First-principles data

When the iron tin antimonide Fe4SnSb12 [#204] is calculated with r2SCAN meta-GGA, the electrons per atom (filled shells, Sb 5s) is 1.7, the band centre from the Fermi level (filled shells, Sb 5s) is -9.29 eV, the electrons per atom (filled shells, Sb 5p) is 3.3 and the band centre from the Fermi level (filled shells, Sb 5p) is -3.11 eV.